- gas-phase dissociative electron attachment e⁻ + SiH(OEt)3 → Si(OEt)3 + H⁻: ωB97M-V//ωB97X-D3(BJ) (remark: not checked against measurements) thermochemical threshold energy at 0 K 3.42 eV
- electron-induced cleavage of a free Ga(CF₃)₂ molecule into neutral Ga(CF₃), the CF₃⁺ fragment ion and 2 outgoing electrons: r2SCAN-D4//ωB97X-D3(BJ) (remark: not checked against measurements) thermochemical threshold energy at 0 K 10.33 eV
- electron-induced cleavage of a free Rh(SiH₃)(CO)₃ molecule into neutral Rh(SiH₃)(CO)₂, the CO⁺ fragment ion and 2 outgoing electrons: PBE0-D3(BJ)//ωB97X-D3(BJ) (remark: not checked against measurements) thermochemical threshold energy at 0 K 15.43 eV
- the gas-phase ion-pair formation e⁻ + BO → B⁺ + O⁻ + e⁻: ωB97M-V//ωB97X-D3(BJ) (remark: not checked against measurements) thermochemical threshold energy at 0 K 15.04 eV
- gas-phase dissociative electron attachment e⁻ + BCl2(OMe) → BCl2⁻ + OCH3: PBE0-D3(BJ)//ωB97X-D3(BJ) (remark: not checked against measurements) thermochemical threshold energy at 0 K 4.41 eV
- gas-phase dissociative electron attachment e⁻ + nPrCHO → CH2CHO + C2H5⁻, parent molecule: butanal: B2GP-PLYP-D3(BJ)//ωB97X-D3(BJ) (remark: not checked against measurements) thermochemical threshold energy at 0 K 3.75 eV
- gas-phase dissociative electron attachment e⁻ + GeCl3(OMe) → GeCl3⁻ + OCH3: B2GP-PLYP-D3(BJ)//ωB97X-D3(BJ) (remark: not checked against measurements) thermochemical threshold energy at 0 K -0.11 eV
- I⁻ formation from gaseous SiHBrI by electron-induced ion-pair dissociation, leaving SiHBr⁺: B2GP-PLYP-D3(BJ)//ωB97X-D3(BJ) (remark: not checked against measurements) thermochemical threshold energy at 0 K 7.93 eV